Q: What does r²SCAN on HSE06 geometries give for the (Hf_La–Hf_La) defect complex in A-La2O3 (charge +1, spin 1/2, about C1 symmetry, nucleus: Hf with 6 O at 2.10 to 2.15 Å, part of the defect, 3.96 Å from the atom with the most spin) (remark: this charge is never the stable one; the isotropic part lacks core polarization)?
A: The isotropic ¹⁷⁷Hf hyperfine coupling a is 17.2 MHz and the axial ¹⁷⁷Hf hyperfine coupling b (A∥ = a + 2b) is 0.51 MHz.

Q: What does r²SCAN give for Si substituting for Ta at the (10-12) twin boundary in WC-type TaN (substituting for Ta 0.1 Å from the boundary plane, one solute atom per 0.69 nm²) (remark: not checked against measurements)?
A: The segregation energy from a substitutional site in bulk TaN (negative if bound) is -1.47 eV.

Q: What does HSE06 give for Ga on Mg's site next to Na on Mg's site in MgO [Fm-3m] (charge -1, spin 1/2, about C2v symmetry, nucleus: O with 5 Mg at 2.05 to 2.12 Å and 1 Ga at 2.19 Å, 2.19 Å from the atom with the most spin, mean of 2 alike) (remark: this charge is never the stable one)?
A: The principal ¹⁷O hyperfine value (smallest in size) is -111 MHz, the principal ¹⁷O hyperfine value (middle in size) is -111 MHz, the principal ¹⁷O hyperfine value (largest in size) is -143 MHz and the core-polarization part of the isotropic ¹⁷O hyperfine coupling is 6.50 MHz.

Q: What does r²SCAN-D4/SMD//B3LYP-D4 give for HF2⁻-mediated Mo–O bond scission in the MoO3 model cluster MoO2(OH)-OMoO2OH in water (alternative path (not the lowest found) with the incoming ligand adding to the metal first, 2 extra explicit waters, 1 M etchant) (remark: this method missed its lab check; the metal has fewer neighbors than in many solids, so may react far more easily than its film; the metal may hold too few waters; ωB97M-V's barriers on metals are below measured ones; forms with a further bridge, which can be much lower, were left out)?
A: The Gibbs energy barrier at 25 °C (largest rise from the reactants or any minimum reached first) is 24.7 kJ/mol.

Q: What does optB88-vdW//rev-vdW-DF2 give for surface-bound Cu(c-CCHCHCHCH) on Cu (111) (remark: the same calculation in rev-vdW-DF2 missed its lab check; an adsorbate's ring lies on the surface, and has nearly left its metal)?
A: The formation energy (against Cu(s), CH4(g) and H2(g)) is 6.74 eV.

Q: What does r²SCAN give for Na_i in diamond cubic Si (charge +1, Td symmetry, local vibrational mode: the only one, mostly of atoms other than the defect's Na, 3-fold degenerate) (remark: may depend on the cell's size and k-points)?
A: The share of the mode's kinetic energy (on a Si 2.51 Å from the defect's Na, the highest in share of 4 such) is 0.15, the share of the mode's kinetic energy (on a Si 2.51 Å from the defect's Na, the 2nd highest in share of 4 such) is 0.13, the share of the mode's kinetic energy (on a Si 2.51 Å from the defect's Na, the 3rd highest in share of 4 such) is 0.09, the share of the mode's kinetic energy (on a Si 2.51 Å from the defect's Na, the 4th highest in share of 4 such) is 0.08, the share of the mode's kinetic energy (on a nearby Si, the highest in share of 4 such) is 0.07 and the share of the mode's kinetic energy (on a nearby Si, the 2nd highest in share of 4 such) is 0.06.

Q: What does transition-state theory with Eckart tunneling on r²SCAN-D4//ωB97X-D3(BJ) give for the gas-phase reaction of Pt(CH3)2(cod) and SiH2Cl2 yielding PtH(CH3)(cod) and SiHCl2CH3 (cod: 1,5-cyclooctadiene) (remark: not checked against measurements; part of the path wasn't followed, so the barrier may be higher)?
A: The log10 of the rate constant in cm³ molecule⁻¹ s⁻¹ (100 °C, high-pressure limit) is -23.2, the log10 of the rate constant in cm³ molecule⁻¹ s⁻¹ (200 °C, high-pressure limit) is -21.7, the log10 of the rate constant in cm³ molecule⁻¹ s⁻¹ (300 °C, high-pressure limit) is -20.7 and the log10 of the rate constant in cm³ molecule⁻¹ s⁻¹ (400 °C, high-pressure limit) is -20.0.

Task: estimate the HSE06 on r²SCAN+rVV10 geometries result for antipolar orthorhombic (Pbca) HfO2 with Eu on 12.5% of the cation sites and compensating vacancies on 3.12% of the O sites (stress-free, one quasi-random Hf28Eu4O62 cell) (remark: not checked against measurements; 4f levels left out).
Answer: highest filled level relative to the polar Pca21 phase's (aligned at the anions) -0.05 eV and lowest empty level relative to the polar Pca21 phase's (aligned at the anions) -0.03 eV